First-principles data

NaScGe2O6 (C2/c), (001) surface, 8.0 Å film; LDA; calculated minimum direct band gap 1.772 eV
titanium diboride (TiB2) (P-3m1), Mn_Ti, 1/18 substitution; HSE06; energy of substitution 3.5 eV
AgCsBr2 (P4/nmm); MS-B86bl; calculated bandgap energy 2.1 eV
Ta5WTiC7 (R3m), Nb substituting for Ta (site 5 of 5), 20% Nb; vdW-DF-C09; DOS within ~0.4 eV of EF 0.337 states/eV per atom
SnVHfS6 (Cm), two-dimensional (2D) nanosheet, 1 monolayer; r2SCAN+D3(BJ); calculated bandgap energy 0.3 eV
ZnPdIrCa2 (Imm2), (100) surface plane, slab thickness = 8.3 Å; HSE06; vacuum work function 3.1 eV
NiTi (Pnma), (100) surface, 10.2 Å film; PBEsol; vacuum work function 3.4 eV
AgAlGeS4 (I-4), neutral Ge vacancy, 35-atom cell; HSE06; calculated largest eigenvalue gap in the neighborhood of the Fermi level 3.075 eV; calculated HOMO-LUMO energy gap ΔEHL 3.075 eV
Pd9MnSc2 (P4/mmm), Lu_Sc, 1/4 substitution; HSE06; DOS within ~0.4 eV of EF 0.501 states/eV per atom; spin polarization near the Fermi level -10.38 %; net magnetic moment of the simulation cell (spin only) 9.441 Bohr magnetons; largest local spin magnetic moment μ_spin 4.523 Bohr magnetons
chalcopyrite copper indium diselenide (I-42d), Zn_Cu, 1/10 substitution; r2SCAN (remark: doubtful); energy of substitution -0.1 eV
VTi4N4 (I4/m), (001) surface plane, slab thickness = 6.3 Å; LDA; DOS within ~0.2 eV of EF 0.677 states/eV per atom; largest local spin magnetic moment μ_spin 0.009 Bohr magnetons
CaMnFeSi2 (I-4m2), (100) surface, 5.8 Å film; HSE06; vacuum work function 3.7 eV